{"formula": "tetragonal CrMoN₂", "sg": "P4/mmm, tetragonal", "xc": "HSE03", "remark": "doubtful", "computed E_gap [eV]": 0.0}
{"formula": "MnNb2O6", "sg": "P42/mnm", "case": "on the lattice of CuNb2O6", "xc": "HSE06 hybrid DFT", "computed E_gap [eV]": 2.2}